Crystal & Case & Theory & Remark & Maxwellian-averaged ionization rate coefficient at an electron temperature of 2 eV [m³/s] & Maxwellian-averaged ionization rate coefficient at an electron temperature of 3 eV [m³/s] & Maxwellian-averaged ionization rate coefficient at an electron temperature of 5 eV [m³/s] & Maxwellian-averaged ionization rate coefficient at an electron temperature of 10 eV [m³/s] \\
\hline
gaseous Te(NH2)(OtBu) & name: amido(tert-butoxo)tellurium & binary-encounter-Bethe (BEB) theory on G0W0 levels//ωB97X-D3(BJ) & not checked against measurements & 9.6e-16 & 6.1e-15 & 3.4e-14 & 1.6e-13 \\